Computed values

formula, system, theory, closest O(ads)–Ru(surf) contact [Å], "r_max(C–H), adsorbate-internal bonds [Å]", length of the C–C bond in the adsorbed state [Å], C–O bond length in the adsorbate [Å], O–H bond length in the adsorbate [Å]
CH3CH2OH on Ru(0001) with 11.8 preadsorbed F atoms per nm², 1.02 nm² cell, rev-vdW-DF2, 2.06, 1.10, 1.51, 1.47, 1.01